| Compound | Space group | Theory | Energy of mixing from Si and Sn in the Fd-3m structure [meV/atom] |
|---|---|---|---|
| Sn7Si | P-43m | PET-OMAD-S (machine-learned potential) | 52.26 |